{"formula": "bare Ir(111)", "case": "O atom (bonded to H and O) of intact adsorbed H2O2, coverage 0.98 per nm²", "xc": "PBEsol ΔSCF on r2SCAN+rVV10 geometries", "remark": "at best metastable, as a reacted form is lower", "Fermi-referenced O 1s XPS binding energy calibrated to a single measured peak [eV]": 531.63}
{"formula": "amorphous In-Ga-Zn-O (In:Ga:Zn = 1:3:2)", "case": "In atom (neighbours O at 2.18, 2.19, 2.20, 2.21, 2.24 and 2.31 Å; nearest metal In at 3.27 Å; 4.57 Å from the defect) at an O vacancy holding two H (charge +1; as one H on metal and a hydroxyl; the missing O was bonded to 2 Ga and 2 Zn; nearest metals Zn at 1.7 Å, Ga at 1.9 Å, Ga at 2.3 Å, Zn at 2.5 Å and Ga at 3.4 Å)", "xc": "DFT-r2SCAN", "remark": "a learned potential made the glass; it may ionize in a larger cell; this form is never the stable one in HSE06", "s-projected atomic spin population (PAW sphere) [electrons]": 0.010, "p component of the local spin magnetization in the PAW sphere [electrons]": 0.002, "local d spin magnetization in the PAW sphere [electrons]": 0.001}
{"formula": "w-AlN", "case": "O_{N}-V_{Al}, charge -2, Cs symmetry, atom: the defect's O, with 3 Al as neighbours", "xc": "PBEsol at r2SCAN's lattice", "highest local vibrational mode (LVM) frequency with only this atom allowed to move [cm⁻¹]": 614}
{"formula": "polar orthorhombic (Pca21) HfO2 with Sr on 3.12% of the cation sites and compensating vacancies on 1.56% of the O sites", "case": "(111) film at -1% biaxial strain, one quasi-random Hf31SrO63 cell, uniform polarization reversal through the tetragonal structure", "xc": "DFT (LDA)", "remark": "not checked against measurements; the tetragonal structure is distorted", "switching barrier E_b [meV per formula unit]": 78.7, "end-point energy difference of the switching path (final minus initial) at fixed dopant arrangement [meV per formula unit]": 33.8, "ferroelectric polarization P_s along c, half of the total reversal 2P_s [μC/cm2]": 53.8}
{"formula": "O diffusion along the (10-13)[1-210] symmetric tilt grain boundary in hcp Ru", "xc": "DFT-PBEsol", "remark": "the same calculation in r2SCAN missed its lab check", "energy change on segregation from the lowest-energy site in bulk Ru (negative if energetically favourable) [eV]": -1.16}
{"formula": "gaseous [ZnCl(OtBu)]2", "xc": "PBE0-D3(BJ)", "electric dipole moment [D]": 0.06, "HOMO level [eV]": -8.04, "theoretical ΔE_HOMO-LUMO [eV]": 6.95, "zero-point vibrational energy (ZPVE) [kJ/mol]": 669.4, "entropy at 298 K and standard pressure [J/(mol K)]": 626, "harmonic frequency of the mode with the highest IR intensity [cm⁻¹]": 967}
{"formula": "cubic gallium phosphide (GaP)", "sg": "#216", "case": "interstitial H at the coherent twin boundary on (111), rotation-type twin, total supercell charge +1", "xc": "r2SCAN (VASP)", "Bader charge of H at the lowest-energy site in the fault [e]": -0.5, "closest hydrogen–phosphorus contact at the energetically preferred site inside the fault [Å]": 1.421, "net atomic charge of H from Bader analysis, far from the fault [e]": -0.5, "d_min(H–P) far from the fault [Å]": 1.419}
{"formula": "the reaction CoCl2* → CoCl* + Cl* on Co/Si-terminated CoSi(100)", "xc": "rev-vdW-DF2", "Co–Cl distance in the transition state, breaking bond [Å]": 3.15, "rigid-slab imaginary frequency at the first-order saddle point, given as a positive number [cm⁻¹]": 103, "net adsorbate charge at the transition state from Bader analysis [e]": -1.08, "ΔZPE‡ (forward) [eV]": -0.02}
{"formula": "gaseous InCl2(NHtBu)⁺", "case": "doublet, cation of: (tert-butylamido)dichloroindium", "xc": "ωB97X-D3(BJ)", "remark": "the ion is at best metastable", "ZPE [eV]": 3.796}
{"formula": "intermediate of the gas-phase ligand exchange Ru(EtCp)(dmpd) + AlH3 → RuH(EtCp) + AlH2(dmpd)", "case": "singlet, with both the old and the new bonds; dmpd: 2,4-dimethylpentadienyl", "xc": "ωB97X-D3(BJ)", "length of the Ru–C bond that is cleaved in the reaction [Å]": 2.17, "Mayer bond order for the ruthenium–carbon bond that undergoes cleavage in the reaction": 1.32, "length of the Al–H bond that is cleaved in the reaction [Å]": 1.81, "Mayer bond order for the aluminum–hydrogen bond that undergoes cleavage in the reaction": 0.43, "Ru-H internuclear distance for the bond formed in going from reactants to products [Å]": 1.65, "bond order (Mayer) of the Ru–H bond formed on going from reactants to products": 0.50}
{"formula": "InGaZnO4 in a low-density amorphous state at 5.24 g/cm³", "case": "O atom (neighbours Ga at 1.83 Å (which has 4 O), In at 2.09 Å (5 O), In at 2.19 Å (5 O)), non-defective cell, melt-quench realization 4, spectrum broadened by 1 eV, photon energies calibrated using the experimental ZnO peak", "xc": "r2SCAN with half a core hole", "remark": "such values missed their lab check; a learned potential made the glass", "O K-edge absorption onset at a cross section of 0.25 Mb [eV]": 531.57, "center of mass of the O K-edge XAS spectrum between 528 and 548 eV [eV]": 538.77, "position of the 1st of 5 absorption peaks at the O K edge [eV]": 533.2, "O K-edge NEXAFS peak energy (2nd peak out of 5) [eV]": 536.6, "oxygen K-edge NEXAFS peak position (3rd peak out of 5) [eV]": 539.4, "O K-edge XAS peak position (4th of 5 peaks) [eV]": 543.2}
{"formula": "wurtzite ZnO", "case": "F_{O} defect, lowest-energy configuration for each charge state", "xc": "DD-r2SCAN", "remark": "not checked against measurements", "charge-state +1 relaxation volume, Fermi level pinned to the valence band edge [Å^3]": 5.5, "defect relaxation volume in charge state +1 at E_F = E_CBM [Å^3]": 8.0, "sensitivity of the defect formation energy to biaxial tensile strain in the (001) plane, charge state +1, electron chemical potential at the VBM [meV/%]": -72, "rate of change of formation energy with axial tensile strain, stress applied along [100] only, charge +1, electron chemical potential at the valence band maximum [meV/%]": -20}
{"formula": "monoclinic HfO2", "sg": "#14", "case": "Mo_{Hf} defect, charge -1, spin 3/2, about C1 symmetry, nucleus: Mo with 6 O at 2.02 to 2.24 Å, part of the defect and with the most spin", "xc": "PBEsol on HSE06 geometries", "remark": "not checked against measurements", "⁹⁵Mo nuclear quadrupole coupling constant [MHz]": -0.73}
{"formula": "SiCl4 adsorbed on hydroxylated α-Al2O3(1-102), with 4.1 terminal OH and 4.1 bridging OH per nm²", "case": "coverage 0.82 per nm², intact", "xc": "ωB97M-V//r2SCAN+rVV10", "remark": "not checked against measurements; at best metastable, as a reacted form is lower in r2SCAN+rVV10", "adsorption energy, defined as E(adsorbate/surface) − E(surface) − E(free adsorbate) [eV]": -1.28}
{"formula": "gaseous RuCl3Br", "case": "name: bromotrichlororuthenium", "xc": "binary-encounter-Bethe (BEB) theory on Hartree-Fock orbitals with an ωB97M-V threshold", "remark": "not checked against measurements; Hartree-Fock's electronic state may differ from DFT's; a ground state's spin is unsure", "⟨σ_ion v⟩ for Maxwellian electrons at kT_e = 2 eV [m³/s]": 3.9e-16, "⟨σ_ion v⟩ for Maxwellian electrons at kT_e = 3 eV [m³/s]": 3.3e-15, "⟨σ_ion v⟩ for Maxwellian electrons at kT_e = 5 eV [m³/s]": 2.2e-14, "⟨σ_ion v⟩ for Maxwellian electrons at kT_e = 10 eV [m³/s]": 1.2e-13}
{"formula": "the gas-phase reaction Ti(OH)4 → Ti(OH)3 + OH", "xc": "a collision-limit estimate on r2SCAN-D4//PBE0-D3(BJ)", "remark": "not checked against measurements", "log10 of the upper limit to the high-pressure-limit rate constant (s⁻¹) at 200 °C": -31.9, "log10 of the upper limit to the high-pressure-limit rate constant (s⁻¹) at 300 °C": -23.2, "log10 of the upper limit to the high-pressure-limit rate constant (s⁻¹) at 400 °C": -17.1}